## InGaZnO4 quenched into the amorphous state at 3 K ps⁻¹, O atom (bonded to 3 In and 1 Zn; 2.78 Å from the defect) at an O vacancy holding two H (charge 0; as two H on metals; the missing O was bonded to 1 In, 1 Ga and 1 Zn; nearest metals Zn at 2.1 Å, In at 2.1 Å, Zn at 2.7 Å, Ga at 3.0 Å and Ga at 3.1 Å)
r2SCAN results
remark: not checked against measurements; a learned potential made the glass; with the core hole its sign may differ
initial-state O 1s binding-energy shift (relative to its element's mean in the defect-free film): -0.10 eV
initial-state O 1s binding-energy shift (relative to the same atom without the defect): 0.20 eV